GW (G0W0@PBEsol) run on ordered In0.5Al0.5Sb0.5As0.5 (space group Pmm2) finished: calculated electronic band gap = 0.63 eV
DFT (LDA) run on titanium dioxide (space group P3121), using the GeO2 cell parameters finished: calculated electronic band gap = 3.38 eV [measured: unstrained TiO2 (phase not stated): band gap 3.0 eV (298 K)]
SCAN run on In3AlNSb3 (space group Pmm2), (001) biaxial strain, ε_∥ = +1%, ε_⊥ = 0 finished: calculated electronic band gap = 0.00 eV
rSCAN run on PtMn2 (space group Immm) (remark: not the ground state) finished: calculated electronic band gap = 0.00 eV